hexagonal Au6InSn (P-6m2)
functional: r2SCAN+SOC
N(E) within ~0.2 eV of EF: 0.339 states/eV per atom

trigonal CoCu2In2 (P3m1)
functional: optPBE-vdW
N(E) within ~0.2 eV of EF: 0.780 states/eV per atom
spin polarization around the Fermi energy: -36.29 %
maximum spin magnetic moment on a single atom: 0.733 μB

monoclinic BaBi (C2/m)
functional: HSE06
N(E) within ~0.2 eV of EF: 0.141 states/eV per atom

trigonal BaScZn2Ge2 (P-3m1)
functional: vdW-DF3-opt2
N(E) within ~0.2 eV of EF: 0.610 states/eV per atom

tetragonal Ni2CuGa (I4/mmm)
functional: MS2
N(E) within ~0.2 eV of EF: 0.347 states/eV per atom
⟨vF⟩: 6.534 10⁵ m/s

SnGe (F-43m), +3% biaxial strain in the (001) plane
functional: r2SCAN
N(E) within ~0.2 eV of EF: 0.030 states/eV per atom
E_strained − E_unstrained: 14.29 meV atom⁻¹
direction-averaged in-plane stress σip (positive for tension): 2.525 GPa

rhombohedral BaSrZnSi (R3m), lattice parameters set to BaSrZnAl values
functional: PBEsol+SOC
N(E) within ~0.2 eV of EF: 0.554 states/eV per atom
⟨vF⟩: 2.437 10⁵ m/s

trigonal Au2In2Sb (P-3m1), uniaxial [11-20] strain of -4.5%, laterally clamped
functional: HSE06
N(E) within ~0.2 eV of EF: 0.332 states/eV per atom
E_strained − E_unstrained: 10.74 meV atom⁻¹
uniaxial tensile stress (negative in compression): -3.547 GPa

hexagonal Mn2Ge (P63/mmc), under biaxial strain of +1% in the (0001) plane
functional: WC
N(E) within ~0.2 eV of EF: 0.926 states/eV per atom
spin polarization around the Fermi energy: -27.49 %
maximum spin magnetic moment on a single atom: 2.673 μB

cubic ZrRu2Sn (Fm-3m)
functional: LDA
N(E) within ~0.2 eV of EF: 0.110 states/eV per atom

trigonal Ba2MgAu (P3m1)
functional: LDA
N(E) within ~0.2 eV of EF: 1.093 states/eV per atom

rhombohedral BaTaN2 (R-3m)
functional: r2SCAN
N(E) within ~0.2 eV of EF: 0.354 states/eV per atom
⟨vF⟩: 5.933 10⁵ m/s

orthorhombic PdSi2P3 (Imm2)
functional: HSE06
N(E) within ~0.2 eV of EF: 0.092 states/eV per atom

hexagonal FePb (P6/mmm)
functional: TM
N(E) within ~0.2 eV of EF: 0.569 states/eV per atom
spin polarization around the Fermi energy: -11.48 %
maximum spin magnetic moment on a single atom: 2.428 μB

PdCu3 (Pmm2)
functional: revTPSS
N(E) within ~0.2 eV of EF: 0.321 states/eV per atom
⟨vF⟩: 7.134 10⁵ m/s

trigonal ZrTi3C2S2 (P3m1)
functional: HSE06
N(E) within ~0.2 eV of EF: 0.202 states/eV per atom

tetragonal SrPdGa3 (I4mm)
functional: r2SCAN
N(E) within ~0.2 eV of EF: 0.385 states/eV per atom
unscreened plasma energy averaged over polarisation directions: 5.838 eV
Drude ħω_p (ab-plane component): 6.073 eV
Drude plasma frequency for light polarized along c: 5.335 eV
direction-averaged ρλ: 12.30 10⁻¹⁶ Ω m²
basal-plane resistivity scaling figure of merit (ρ0λ): 11.11 10⁻¹⁶ Ω m²

rhombohedral TiTa4 (R-3m), under biaxial strain of -2.4% in the (0001) plane
functional: r2SCAN
N(E) within ~0.2 eV of EF: 1.485 states/eV per atom
E_strained − E_unstrained: 19.17 meV atom⁻¹
direction-averaged in-plane stress σip (positive for tension): -7.248 GPa

tetragonal Mn2FePb (P4/mmm)
functional: HSE06
N(E) within ~0.2 eV of EF: 0.261 states/eV per atom
spin polarization around the Fermi energy: 0.89 %
maximum spin magnetic moment on a single atom: 4.359 μB

NbNi2Si2 (I4/mmm)
functional: BLYP
N(E) within ~0.2 eV of EF: 0.644 states/eV per atom

CsCuF5 (C2/m), on the lattice of CsAgF5
functional: HSE06
remark: doubtful
N(E) within ~0.2 eV of EF: 0.082 states/eV per atom

TaAl (P63/mmc)
functional: HSE06
N(E) within ~0.2 eV of EF: 0.294 states/eV per atom
⟨vF⟩: 8.264 10⁵ m/s

orthorhombic Y3Au2 (Cmmm)
functional: r2SCAN+SOC
N(E) within ~0.2 eV of EF: 1.015 states/eV per atom

C49 HfSi2 (Cmcm)
functional: LDA
N(E) within ~0.2 eV of EF: 0.226 states/eV per atom